Computed values

| compound | symmetry | theory | bulk modulus [GPa] |
|---|---|---|---|
| Ti2PtNiSi2 | Pmn2_1, No. 31 | SevenNet-l3i5 (machine-learned potential) | 175 |